Computed values

[r2SCAN+rVV10 on r2SCAN geometries] silicon (space group Fd-3m), cleavage along a (111) plane doped with Sn at Si sites, 1.95 Sn per nm² or 1 per 4 primitive cells of the plane, neutral cell, cut between atomic planes 2.36 Å apart (remark: not checked against measurements): change in rigid work of separation per Sn atom relative to the pure crystal = -0.37 eV, rigid-block cohesive strength estimated at the separation of maximum traction in r2SCAN = 21.8 GPa, relative change in cohesive strength vs. the pure crystal (estimated at the r2SCAN peak-stress separation) = -4.1 %